DFT results

| Compound | Symmetry | System | Functional | Remark | Result |
|---|---|---|---|---|---|
| ZrN | Fm-3m | P bound to the Zr vacancy, P at a site neighboring 1 N | DFT (r2SCAN) | - | P Bader charge -0.01 e; phosphorus atomic volume V from Bader partitioning 15.8 Å^3 |
| gas-phase protolysis SiH(N(CH3)2)(OH)2 + H2O → Si(N(CH3)2)(OH)3 + H2 | - | - | PBE0-D3(BJ)//ωB97X-D3(BJ) | - | reaction enthalpy ΔHr (298 K) -101.5 kJ mol⁻¹ |
| β-Si3N4(0001) with 6.0 NH2/nm² and 6.0 NH/nm² | - | band of the Si-N stretch of NH2 bonded to Si (mixed with the motion of the slab's own bonds; 5 modes per cell) at the reacting site before the step Mo(CO)6 → Mo(CO)5* + CO, lateral cell size 1.5 nm² | DFT-PBEsol | - | mean internuclear distance r of the bonds taking part in the stretch 1.732 Å |
| Dy2O3 | Ia-3 | interstitial P, with chemical potentials relative to the elements of 0 eV for P | r2SCAN with HSE06 band edges | a lower state may be missing; the guest's 4f shell is frozen; not checked against measurements | defect formation energy of the +1 charge state for EF at the valence band edge 0.49 eV |
| bare Si(100), with buckled dimers (p(2×2)) | - | Ta atom (in C12H29N3Ta; bonded to 3 N, and to Si of the surface) of reacted Ta(NtBu)(NEt2)3 (split into C12H29N3Ta (on Si) and C4H10N (on Si)), coverage 0.42 per nm² | r2SCAN ΔSCF on r2SCAN+rVV10 geometries | its lab check passed, but had no case like this; its calibration, in a metal, may not carry over; other products may be lower; less sure, as electrons probably drifted into a level that the hole pulls down; less sure for a transition metal in a compound | Ta 4f7/2 core ionization energy (relative to the vacuum level of the surface with no adsorbate, calibrated using one experimental peak) 29.54 eV |
| rutile GeO2 (P42/mnm) with Ce at 6.25% of the Ge positions and a dopant density of 2.2 × 10²¹ /cm³ | - | supercell with periodic neutral dopants, lattice constants from r2SCAN for the undoped host, mmm site, no spin-orbit | TASK on r2SCAN geometries | not checked against measurements; another form is close in energy, and other methods may prefer it | calculated mean energy of the Ce f level in the gap (above the valence band edge) 3.20 eV; calculated bottom of the Ce f level in the gap (above the valence band edge) 2.98 eV; calculated top of the Ce f level in the gap (above the valence band edge) 3.36 eV; filling of the Ce f level in the gap 0.0 %; share on Ce of the Ce f level in the gap 98 % |
| pristine Ru(0001) slab | - | band of the Si-H stretch of SiH bonded to three Ru (one mode per cell) at the reacting site after the step SiH3(NiPr2) → SiH3* + NiPr2*, lateral cell size 1.0 nm² | DFT-PBEsol | such values missed their lab check in r2SCAN+rVV10; the product may have lower forms | vibrational frequency in the harmonic approximation 2102 cm⁻¹ |
| reaction Cu(dmap)2* → Cu(dmap)* + dmap* on Al/Cu-terminated η2-CuAl(001) (axes b < c < a) | - | dmap: 1-dimethylamino-2-propoxide | r2SCAN+rVV10//rev-vdW-DF2 | the same calculation in rev-vdW-DF2 missed its lab check; the saddle has no imaginary mode on a rigid slab; it probably has a faster way to split | intrinsic activation energy of the surface step, from the adsorbed reactant 0.76 eV; transition-state level on the energy profile, with the gas-phase reactant as zero -4.46 eV |